DFT results

At the optB88-vdW//r2SCAN+rVV10 level, the reaction O-H* + HfCpCl3 → O-Hf(C5H5)Cl2* + HCl (HfCpCl3 = trichloro(cyclopentadienyl)hafnium) at a full inhibitor layer of bis(dimethylamino)dimethylsilane (bound by SiMe2(NMe2)2 + H* → SiC4H12N* + C2H7N; 2.1 per nm²) on amorphous SiO<sub>2</sub> with 4.1 OH per 100 Å² of surface (1.45 nm² cell) (remark: not checked against measurements; one patch of a glass that a learned potential made; the slab has a lower form) shows a transition-state level, with the zero of energy at the separated reactants of 0.18 eV, a surface reaction barrier starting from the adsorbed state of 1.18 eV, an E<sub>TS</sub>(inhibited) − E<sub>TS</sub>(uninhibited), each at its best site of 0.72 eV, an energy of the adsorbed products relative to the separated reactants of 0.15 eV and a ΔE<sub>r</sub> for non-interacting reactants going to non-interacting products of 0.29 eV.
According to rev-vdW-DF2 on r2SCAN+rVV10 geometries, the reaction Al-O + HF → Al-F + H-O of one molecule with one Al-O bond in Al<sub>2</sub>O<sub>3</sub> in the amorphous state (lowest found in a search over such bonds) (remark: barely checked against measurements; a learned potential made the glass; probably about 0.2 eV too low, to judge by coupled cluster on molecules; the search is unsure in glasses with a metal; the molecule may have easier ways to react) has a transition-state energy relative to the gas-phase molecule and pristine glass of -0.41 eV.